Calculated properties

Compound & Symmetry & Case & Functional & Result \\
\hline
AlSe (aluminum monoselenide) & - & isolated sheet, uniaxially strained by +1.5% along a shortest lattice vector & WC & electron effective mass 0.32 m₀ \\
WMoCuAl$_{5}$ & P4/mmm, tetragonal & +0.75% shear, axes [110] and [001] & PBEsol & mean NN distance 2.655 Å; minimum distance from Al to its nearest neighbors 2.654 Å; maximum distance from Al to its first-shell neighbors 2.855 Å \\